| Crystal | Space group | Method | Remark | Excess enthalpy over a mechanical mixture of Fm-3m SrSe and Fm-3m SrS [meV per atom] |
|---|---|---|---|---|
| ordered SrSe$_{0.5}$S$_{0.5}$ | P4/mmm, No. 123 | HSE03 | doubtful: it includes the strain energy of another functional's geometry | 14.49 |